Compound  Symmetry  Theory  Result
AlCo2Si2  P-3m1  DFT (PBEsol)  elastic stiffness constant C33 430.8 GPa; elastic stiffness constant C44 85.78 GPa; isotropic Poisson ratio (VRH) 0.266; longitudinal acoustic velocity (polycrystalline average) 7.774 km/s; aggregate shear-wave velocity VS 4.386 km/s; Debye temperature (elastic) 633.9 K
Cr3Mn  Cmcm  DFT (PBEsol)  E_form 0.01 eV per atom